DFT results

Rb2Zr3OF12 (space group R-3m) (at 300 K) was studied in DFT (r2SCAN), where its median speed of heat-carrying phonons along the lowest-κ direction equals 1.5 km/s and its median lifetime of the phonons responsible for heat conduction along the hardest heat-flow direction equals 10 ps.
RbLu(SO4)2 (space group P2/c) (for T = 300 K) was studied in DFT (r2SCAN), where its median speed of heat-carrying phonons along the lowest-κ direction equals 1.3 km/s and its median lifetime of the phonons responsible for heat conduction along the hardest heat-flow direction equals 5.9 ps.
MgAlB14 (space group Imma) (for T = 300 K) was studied in DFT (r2SCAN), where its median speed of heat-carrying phonons along the lowest-κ direction equals 3.9 km/s and its median lifetime of the phonons responsible for heat conduction along the hardest heat-flow direction equals 4.4 ps.
Within r2SCAN+rVV10, BiSb3Te6 (space group Cm) (for T = 300 K) is found to have a median v_g of heat-carrying phonons along the κ_max direction of 1.1 km/s and a median τ of heat-carrying phonons along the κ_max direction of 14 ps.